First-principles data

Within GFN1-xTB (tight binding), ordered Ge₀.₁Si₀.₉ [Cm, #8] is found to have an atomic volume of 22.2 Å³ per atom.